Within DFT-HSE06, a monoclinic HgGeSe(010) slab (P2_1/m) (7.9 Å thick film) (remark: doubtful: it includes the strain energy of another functional's geometry) is found to have a surface energy σ of 0.06 J m-2.
Within SOGGA, a cubic WIr3(111) slab (Pm-3m) (8.9 Å thick film) is found to have a surface energy σ of 2.84 J m-2.
Within MACE-MPA-0 (machine-learned potential), a monoclinic Ti3CuAl2(001) slab (P2/m) (13.7 Å thick film) is found to have a surface energy σ of 1.58 J m-2.
Within DFT-r2SCAN, a trigonal ordered Cs0.5K0.5CdP(11-20) slab (P-3m1) (4.4 Å thick film) is found to have a surface energy σ of 0.39 J m-2.
a monoclinic InGaBP3(010) slab (Cm) (9.1 Å thick film) was studied in DFT-HSE06, where its surface energy σ equals 0.63 J m-2.
Within DFT-r2SCAN, a monoclinic Y4CTe2(001) slab (C2/m) (7.3 Å thick film) is found to have a surface energy σ of 0.52 J m-2.
a tetragonal Zr2PdGa(110) slab (P4/mmm) (10.7 Å thick film) was studied in PET-OMat-S (machine-learned potential), where its surface energy σ equals 1.34 J m-2.
a monoclinic NbW3Mo6(100) slab (P2_1/m) (14.9 Å thick film) was studied in HSEsol (remark: doubtful: it includes the strain energy of another functional's geometry), where its surface energy σ equals 3.77 J m-2.
a monoclinic YHOS(010) slab (P2_1/m) (9.7 Å thick film) was studied in MACE-MPA-0 (machine-learned potential), where its surface energy σ equals 0.70 J m-2.
Within DFT-HSE06, a tetragonal LaZnPO(100) slab (P4/nmm) (12.0 Å thick film) is found to have a surface energy σ of 0.93 J m-2.
a tetragonal LaPt2B2C(100) slab (I4/mmm) (5.8 Å thick film) was studied in DFT-PBEsol, where its surface energy σ equals 1.97 J m-2.
a tetragonal TmNi2P2(100) slab (I4/mmm) (3.8 Å thick film) was studied in PBEsol+U, where its surface energy σ equals 1.42 J m-2.